{"formula": "Cu in the symmetric tilt Σ3(111)/[1-10] GB of fcc Rh", "case": "one solute per 0.75 nm² of boundary area", "xc": "r2SCAN meta-GGA", "remark": "not checked against measurements; the host has moments that may be an artifact", "E(solute at its most stable site on either fracture surface) − E(solute on a substitutional site in bulk Rh) [eV]": -0.37}